Calculated properties

When Mo3ReS7Se (P3m1) ((0001) in-plane biaxial strain of +2%) is calculated with PBE+D3(BJ), the strain normal to the (0001) plane is -0.756 %. We ran PBE on RuNi (R-3m) (+2% biaxial strain in the (0001) plane) and found that its strain normal to the (0001) plane is -1.181 %. We ran PBE+D3(BJ) on laitakarite (Bi4Se3) (R-3m) ((0001) in-plane biaxial strain of +0.8%) and found that its strain normal to the (0001) plane is -0.994 %. When ZrSiC2 (P63mc) (-1.2% biaxial strain in the (0001) plane) is calculated with PBEsol, the strain normal to the (0001) plane is 0.637 %. We ran PBEsol on KZn2BO3Cl2 (R32) ((0001) in-plane biaxial strain of -0.8%) and found that its strain normal to the (0001) plane is 1.142 %. We ran rev-vdW-DF2 on GeY2Sb2Te7 (P3m1) ((0001) in-plane biaxial strain of -1.5%) and found that its strain normal to the (0001) plane is 1.147 %. When ordered AlIn0.5Ga0.5O3 (R3) ((0001) in-plane biaxial strain of +1%) is calculated with PBE, the strain normal to the (0001) plane is -0.621 %. When w-BN (P63mc) (-1.5% biaxial strain in the (0001) plane) is calculated with PBEsol, the strain normal to the (0001) plane is 0.171 %.